DFT results

| crystal | space group | method | bulk modulus B [GPa] | expt. |
|---|---|---|---|---|
| cubic Ta$_3$Al$_2$C | P4$_1$32 | r2SCAN | 219 | - |
| Heusler Co2MnSi | Fm-3m | r2SCAN | 238 | - |
| monoclinic V(BF$_4$)$_2$ | C2/m | r²SCAN+U+rVV10 | 22 | - |
| Hf2NbFe8Al | R3m | r2SCAN | 150 | - |
| cubic Ti$_3$Ni$_4$As$_4$ | P$\bar{4}$3m | r2SCAN | 143 | - |
| zinc-blende HgSe | F-43m | r²SCAN+rVV10 | 53 | bulk modulus 51.7 GPa (zincblende) |
| rock-salt ScS | Fm$\bar{3}$m | PBEsol | 111 | - |
| orthorhombic MoNiSi | Pnma | r2SCAN | 248 | - |
| tetragonal SrCaCl$_2$F$_2$ | P4/nmm | r2SCAN | 57 | - |
| TcCuAl2 | P4/mmm | r2SCAN | 177 | - |
| beta-P$_4$S$_5$ | - | r²SCAN+D4 | 13 | - |
| orthorhombic perovskite CaVO$_3$ | - | r²SCAN+U | 185 | - |